Simulation summary

compound; symmetry; case; functional; result
Rb4I3BrF4; Amm2; -; DFT-PBEsol; bulk modulus K 19 GPa
LuTaN2O; Pmc2_1, No. 26; -; DFT-HSE06; electron effective mass m* 0.61 m_0
Ca2AgSb; Fm-3m, No. 225; -; PET-MAD-S 1.6+D3(BJ) (machine-learned potential); lowest zone-centre optic mode frequency (negative when imaginary) 69.03 cm⁻¹
CuScSe2; P4/mmm; -; DFT-r2SCAN; E_form -1.11 eV atom⁻¹
Sc3AlN4; Pm-3m; at 20 GPa; MACE-MPA-0 (machine-learned potential); volume 10.1 Å³/atom
Zr2CoAl8; P4/mmm, No. 123; -; DFT (LDA); E_form -0.53 eV atom⁻¹
BaMg3Te4; P63/mmc; -; DFT-PBEsol; "stiffness matrix element C13 27.63 GPa; stiffness matrix element C33 84.52 GPa; stiffness matrix element C44 27.43 GPa; Hill-averaged Poisson ratio 0.262; polycrystalline longitudinal sound velocity 3.869 km s⁻¹; vt (polycrystal) 2.197 km s⁻¹"
LaCuAuAg; R3m; -; DFT-HSE06; volume 22.1 Å³/atom